r2SCAN predicts that RaMg3Pb2 (C2/m) has a 6s-projected electron count per Pb site in the occupied bands of 1.8, a centroid of the occupied Pb 6s PDOS (E_F = 0) of -8.85 eV, a 6p-projected electron count per Pb site in the occupied bands of 4.2 and a centroid of the occupied Pb 6p PDOS (E_F = 0) of -2.09 eV.

r2SCAN gives Co2CrTe6 (R3) a 5p-projected electron count per Te site in the occupied bands of 4.2 and a centroid of the occupied Te 5p PDOS (E_F = 0) of -3.20 eV.

r2SCAN gives Ce2O2S (P-3m1) a 5d-projected electron count per Ce site in the occupied bands of 1.3, a band center ε_5d − E_VBM of occupied Ce states of -5.00 eV, a 4f-projected electron count per Ce site in the occupied bands of 1.2, a band center ε_4f − E_VBM of occupied Ce states of -0.71 eV, a 2p-projected electron count per O site in the occupied bands of 4.7 and a band center ε_2p − E_VBM of occupied O states of -4.89 eV.

r²SCAN+rVV10 gives RbTlSiTe2S (C2/m) a 4p-projected electron count per Rb site in the occupied bands of 6.0, a band center ε_4p − E_VBM of occupied Rb states of -10.97 eV, a 6s-projected electron count per Tl site in the occupied bands of 1.9, a band center ε_6s − E_VBM of occupied Tl states of -4.50 eV, a 6p-projected electron count per Tl site in the occupied bands of 1.1 and a 3p-projected electron count per Si site in the occupied bands of 2.3.